GeSe3Si(011) (Imma) was studied in r2SCAN (remark: perhaps lowered by a distortion), where its specific surface energy equals 0.04 J/m^2.